| formula | case | method | remark | E⁰ vs. standard hydrogen electrode [V] |
|---|---|---|---|---|
| aqueous half-reaction [Cu(HS)(H2O)4]⁺ + e⁻ ⇌ [Cu(HS)(H2O)] + 3 H2O | ligand, in any protonation state: sulfide | PBE0-D3(BJ)/SMD//B3LYP-D4 with 12 explicit outer waters | the method's mean absolute error on like measurements is 0.19 V | 0.53 |
| aqueous half-reaction [Ir(OH)6]²⁻ + H⁺ + e⁻ ⇌ [Ir(OH)5(H2O)]²⁻ | - | ωB97M-V/SMD//B3LYP-D4 with no outer waters | this method missed its lab check; the method's mean absolute error on like measurements is 0.49 V | 0.23 |
| aqueous half-reaction [Pt(OH)2(H2O)4]²⁺ + 2 H⁺ + 2 e⁻ ⇌ [Pt(H2O)4]²⁺ + 2 H2O | - | ωB97M-V/SMD//B3LYP-D4 with 12 explicit outer waters plus a DLPNO-CCSD(T) correction found without them | the method's mean absolute error on like measurements is 0.09 V | 1.01 |
| half-reaction [Au(OH)4]⁻(aq) + 2 H⁺(aq) + 2 e⁻ → [Au(OH)2]⁻(aq) + 2 H2O | - | ωB97M-V/SMD//B3LYP-D4 with no outer waters | this method missed its lab check; the method's mean absolute error on like measurements is 0.49 V | 1.21 |
| aqueous half-reaction [MoO2F3(OH)]²⁻ + e⁻ ⇌ [MoO2F3(OH)]³⁻ | - | ωB97M-V/SMD//B3LYP-D4 with no outer waters and a literature proton hydration energy | this method missed its lab check; the method's mean absolute error on like measurements is 0.49 V | -1.08 |
| the aqueous half-reaction [Ni(OH)3(H2O)3] + H⁺ + e⁻ ⇌ [Ni(OH)2(H2O)4] | - | r2SCAN-D4/SMD//B3LYP-D4 with 12 explicit outer waters | the method's mean absolute error on like measurements is 0.30 V | 1.34 |
| aqueous half-reaction [CrOF4(OH)]⁻ + 3 H⁺ + 3 e⁻ ⇌ [CrF4(H2O)2]⁻ | - | ωB97M-V/SMD//B3LYP-D4 with no outer waters | this method missed its lab check; the method's mean absolute error on like measurements is 0.49 V | 2.33 |
| the aqueous half-reaction [Sb(OH)5(H2O)] + 2 H⁺ + 2 e⁻ ⇌ [Sb(OH)3] + 3 H2O | - | DLPNO-CCSD(T)/CBS//B3LYP-D4 plus ωB97M-V/SMD solvation with no outer waters | the same calculation in ωB97M-V/SMD missed its lab check; the method's mean absolute error on like measurements is 0.29 V | 0.82 |
| the aqueous half-reaction [MnO3(OH)] + H⁺ + e⁻ ⇌ [MnO2(OH)2] | - | ωB97M-V/SMD//B3LYP-D4 with no outer waters | this method missed its lab check; the method's mean absolute error on like measurements is 0.49 V | 2.03 |
| aqueous half-reaction [MoO3Cl]⁻ + 2 H2O + H⁺ + e⁻ ⇌ [MoOCl(OH)3(H2O)]⁻ | - | ωB97M-V/C-PCM//B3LYP-D4 with no outer waters | the same calculation in ωB97M-V/SMD missed its lab check | 0.14 |
| the aqueous half-reaction [MnF3(H2O)3] + e⁻ ⇌ [MnF3(H2O)3]⁻ | - | PBE0-D3(BJ)/SMD//B3LYP-D4 with 12 explicit outer waters | the method's mean absolute error on like measurements is 0.19 V | 0.68 |
| the aqueous half-reaction [MoOF3(OH)2]²⁻ + H⁺ + e⁻ ⇌ [MoF3(OH)3]²⁻ | - | ωB97M-V/SMD//B3LYP-D4 with 12 explicit outer waters | the method's mean absolute error on like measurements is 0.19 V; a species may have a lower form | -0.16 |